Computed values

| Compound | Space group | Case | Functional | Remark | Result | observed |
|---|---|---|---|---|---|---|
| O adatom on freestanding monolayer 1T-HfS₂ | - | - | r²SCAN+rVV10+SOC | the same atoms are lower as another defect; one charge is never the lowest in HSE06 (negative U); such values missed their lab check | (2+/+) double donor level above the valence band -0.36 eV; (2+/+) double donor level below the conduction band 1.92 eV; ε(+2/+1) vs. vacuum -7.00 eV | - |
| CuAu-I GaAlAs₂ | - | substitutional H on the As site (H_As), an ordered alloy | G₀W₀@r²SCAN + r²SCAN relaxation energies | not converged with the cell's size; not checked against measurements | (2+/0) transition level above the valence band 0.77 eV; (0/2−) transition level above the valence band 1.48 eV | - |
| Mo interstitial in a-Si₄O₅N₂ | - | mean over cells' lowest sites | HSE06 on r²SCAN geometries | not checked against measurements; a learned potential made the glass | (3+/2+) triple donor level above the valence band 0.41 eV; (2+/+) double donor level above the valence band 2.02 eV; (+/0) donor level above the valence band 2.30 eV | - |
| Cl adatom on freestanding monolayer 1T-SnSe₂ | - | - | r²SCAN+rVV10 | one charge is never the lowest in HSE06 (negative U); such values missed their lab check | (+/0) donor level above the valence band 0.66 eV; (+/0) donor level below the conduction band 0.45 eV; ε(+1/0) vs. vacuum -5.68 eV; (0/−) acceptor level above the valence band 0.94 eV; (0/−) acceptor level below the conduction band 0.16 eV; ε(0/-1) vs. vacuum -5.39 eV | - |
| Sn replacing one S atom in isolated 1L puckered SnS | - | - | r²SCAN+rVV10 | an unsure charge correction; such values missed their lab check | (−/2−) double acceptor level above the valence band 1.69 eV; (−/2−) double acceptor level below the conduction band 0.18 eV; ε(-1/-2) vs. vacuum -3.27 eV | - |
| HfSiO4 | I41/amd | interstitial W | r²SCAN with HSE06 band edges | a lower state may be missing; spin-orbit coupling matters here, and is left out; less sure for a partly filled d or f shell; a charge may not be stable; the host's gap may be too narrow | (+/0) donor level above the valence band 5.14 eV; (+/0) donor level below the conduction band 2.11 eV; (0/−) acceptor level above the valence band 5.24 eV; (0/−) acceptor level below the conduction band 2.00 eV; (−/2−) double acceptor level above the valence band 5.45 eV; (−/2−) double acceptor level below the conduction band 1.79 eV | - |
| Ge_S in free-standing monolayer 2H-MoS₂ | - | - | hybrid DFT (HSE06) | such values missed their lab check | (−/2−) double acceptor level above the valence band 2.32 eV; (−/2−) double acceptor level below the conduction band -0.10 eV; ε(-1/-2) vs. vacuum -4.05 eV | - |
| wurtzite AlN | P63mc | Si on Al's site next to a vacancy of Al, in its lowest form at each charge | hybrid DFT (HSE06) | not checked against measurements | (0/−) acceptor level above the valence band 2.01 eV; d(E_T − E_V)/dp, 0/-1 level 4 meV/GPa; pressure derivative of the (0/-1) level depth below the conduction-band minimum 40 meV/GPa | - |
| bixbyite In₂O₃ | - | substitutional S on the O site (S_O), in its lowest form at each charge | DD-r²SCAN | not checked against measurements | (2+/0) transition level above the valence band 1.95 eV; d(E_T − E_V)/dp, +2/0 level -4 meV/GPa; pressure derivative of the (+2/0) level depth below the conduction-band minimum 39 meV/GPa | - |
| 2H-WSe₂ | - | substitutional Bi on the W site (Bi_W) | hybrid DFT (HSE06) | spin-orbit coupling matters here, and is left out; a charge may not be stable; a lower state may be missing; this method missed its lab check | (−/2−) double acceptor level above the valence band 1.25 eV; (−/2−) double acceptor level below the conduction band 0.27 eV | - |
| interstitial La in a-SiN:H with 20 at.% H | - | mean over cells' lowest sites | r²SCAN+rVV10 on r²SCAN geometries | not checked against measurements; the glass is a bond-switching model; the guest binds to a flaw of the glass in some cells | (3+/+) transition level above the valence band 0.74 eV | - |
| Mo substituting for Te beside an empty Te site in the other Te sublayer of an unsupported 2H-MoTe₂ monolayer | - | - | dielectric-dependent range-separated hybrid r²SCAN | such values missed their lab check | (0/−) acceptor level above the valence band 1.33 eV; (0/−) acceptor level below the conduction band 0.58 eV; ε(0/-1) vs. vacuum -4.07 eV; (−/2−) double acceptor level above the valence band 1.66 eV; (−/2−) double acceptor level below the conduction band 0.24 eV; ε(-1/-2) vs. vacuum -3.74 eV | - |
| Si2N2O | Cmc21 | vacancy of Si, net spin 0 μB at charge 0 and 1 μB at charge -1, in a metastable form at charge 0 | hybrid DFT (HSE06) | one charge is never the lowest (negative U) | (0/−) acceptor level above the valence band 0.98 eV; (0/−) acceptor level below the conduction band 5.62 eV | - |
| MgO | Fm-3m | substitutional N on the O site (N_O), in its lowest form at each charge | DFT (r2SCAN) | not checked against measurements | (0/−) acceptor level above the valence band 1.76 eV; d(E_T − E_V)/dp, 0/-1 level 11 meV/GPa; pressure derivative of the (0/-1) level depth below the conduction-band minimum 50 meV/GPa | - |
| isolated fluorine adatom on an unsupported 2H-WS₂ monolayer | - | - | hybrid DFT (HSE06) | such values missed their lab check | (+/0) donor level above the valence band 0.65 eV; (+/0) donor level below the conduction band 1.71 eV; ε(+1/0) vs. vacuum -5.46 eV; (0/−) acceptor level above the valence band 1.28 eV; (0/−) acceptor level below the conduction band 1.08 eV; ε(0/-1) vs. vacuum -4.83 eV | - |
| monoclinic ZrO2 | P21/c | Ta on Zr's site, in its lowest form at each charge | DFT (r2SCAN) | not checked against measurements | (+/0) donor level above the valence band 3.88 eV; d(E_T − E_V)/dp, +1/0 level 16 meV/GPa; pressure derivative of the (+1/0) level depth below the conduction-band minimum -16 meV/GPa | - |
| cubic AlP | - | interstitial W atom (Wᵢ) | hybrid DFT (HSE06) | a lower state may be missing; spin-orbit coupling matters here, and is left out; less sure for a partly filled d or f shell; a charge may not be stable; this method missed its lab check | (3+/2+) triple donor level above the valence band 0.14 eV; (3+/2+) triple donor level below the conduction band 2.15 eV | - |
| free-standing 2H-MoSe₂ ML with Ti at one Mo site and an H atom adsorbed beside it | - | - | rev-vdW-DF2 | the same atoms are lower as another defect; such values missed their lab check | (0/−) acceptor level above the valence band 0.51 eV; (0/−) acceptor level below the conduction band 0.98 eV; ε(0/-1) vs. vacuum -5.02 eV | - |
| baddeleyite-type HfO₂ | - | substitutional vanadium on the Hf site, in its lowest form at each charge | DD-r²SCAN | not checked against measurements | (0/−) acceptor level above the valence band 2.68 eV; d(E_T − E_V)/dp, 0/-1 level 24 meV/GPa; pressure derivative of the (0/-1) level depth below the conduction-band minimum -16 meV/GPa | - |
| interstitial oxygen in amorphous indium gallium zinc oxide (In:Ga:Zn = 1:1:4) | - | at a site where it rests at charge 0 as a peroxide ion, with O bonded to Zn at 2.03 Å, Zn at 2.10 Å, Zn at 2.11 Å, and O bonded to Zn at 1.96 Å, In at 2.26 Å | hybrid DFT (HSE06) | a learned potential made the glass; not checked against measurements, and a related check on crystals missed; one site in one model | (0/2−) transition level above the valence band 1.66 eV | - |
| alpha-quartz SiO₂ | P3₂21 | vacancy-F pair (V_O–F_O), in its lowest form at each charge | hybrid DFT (HSE06) | its two charges lie on unlike sites or axes; not checked against measurements | (0/−) acceptor level above the valence band 5.48 eV; d(E_T − E_V)/dp, 0/-1 level -111 meV/GPa; pressure derivative of the (0/-1) level depth below the conduction-band minimum 216 meV/GPa | - |
| CaF2 | Fm-3m | interstitial C | hybrid DFT (HSE06) | a lower state may be missing; the guest may have taken a host atom's site; the host's gap may be too narrow; this method missed its lab check | (4+/2+) transition level above the valence band 3.08 eV; (4+/2+) transition level below the conduction band 6.36 eV | - |
| HfZrO₄ | Pc | substitutional Pt on the Hf site (Pt_Hf), net spin 1 μB at charge -1 and 0 μB at charge -2, in a metastable form at charge -2 | DFT (r2SCAN) | this method missed its lab check | (−/2−) double acceptor level above the valence band 2.33 eV; (−/2−) double acceptor level below the conduction band 2.14 eV | - |
| cubic AlAs | - | interstitial Ag atom (Agᵢ) | r²SCAN with HSE06 band edges | a lower state may be missing; less sure for a partly filled d or f shell | (+/0) donor level above the valence band 1.91 eV; (+/0) donor level below the conduction band 0.18 eV | - |
| rhombohedral Bi2Te3 | R-3m | interstitial H | hybrid DFT (HSE06) | a lower state may be missing; spin-orbit coupling matters here, and is left out; this method missed its lab check | (+/−) transition level above the valence band 0.61 eV; (+/−) transition level below the conduction band 0.23 eV | - |
| 4H-SiC | - | interstitial W atom (Wᵢ) | hybrid DFT (HSE06) | a lower state may be missing; spin-orbit coupling matters here, and is left out; less sure for a partly filled d or f shell; a charge may not be stable; the host's gap may be too narrow; this method missed its lab check | (4+/3+) transition level above the valence band 0.17 eV; (4+/3+) transition level below the conduction band 2.97 eV | - |
| zinc-blende CdS | - | substitutional Y on the Cd site (Y_Cd) | DD-RSH-CAM + a hydrogenic model with r²SCAN's band mass | this method missed its lab check | (+/0) donor level above the valence band 2.65 eV; (+/0) donor level below the conduction band 0.03 eV | - |
| GeSi₃ | P-4m2 | interstitial Cu atom (Cuᵢ), an ordered alloy | DD-RSH-CAM | a lower state may be missing; a less sure level; may be too deep; less sure for a partly filled d or f shell; this method missed its lab check | (+/0) donor level above the valence band 0.77 eV; (+/0) donor level below the conduction band 0.12 eV | - |
| hexagonal La₂O₃ | P-3m1 | substitutional B on the O site (B_O), on the 1a site with 6 La + 6 O neighbours at a mean 2.94 Å | DD-RSH-CAM | r2SCAN misplaces the host's 4f levels; an unsure finite-size correction; the host's gap may be too wide | (5+/3+) transition level above the valence band 4.31 eV; (5+/3+) transition level below the conduction band 1.97 eV | - |
| diamond cubic Si | Fd-3m | Mg on Si's site, in its lowest form at each charge | DD-r²SCAN | the spin is unsure | (+/0) donor level above the valence band 0.20 eV; d(E_T − E_V)/dp, +1/0 level -5 meV/GPa; pressure derivative of the (+1/0) level depth below the conduction-band minimum -12 meV/GPa | Si (Fd-3m): defect level below the conduction band = 0.25 eV (for Mg, donor) |
| β-Si3N4 | P63/m | C on Si's site next to P on Si's site, in its lowest form at each charge | DFT (r2SCAN) | its two charges lie on unlike sites or axes; not checked against measurements | (+/0) donor level above the valence band 2.40 eV; d(E_T − E_V)/dp, +1/0 level 3 meV/GPa; pressure derivative of the (+1/0) level depth below the conduction-band minimum 11 meV/GPa | - |
| P_S point defect in a free-standing Cairo-pentagonal PdS₂ monolayer | - | - | r²SCAN+rVV10+SOC | such values missed their lab check | (+/0) donor level above the valence band -0.21 eV; (+/0) donor level below the conduction band 1.62 eV; ε(+1/0) vs. vacuum -5.95 eV; (0/−) acceptor level above the valence band 1.20 eV; (0/−) acceptor level below the conduction band 0.22 eV; ε(0/-1) vs. vacuum -4.55 eV | - |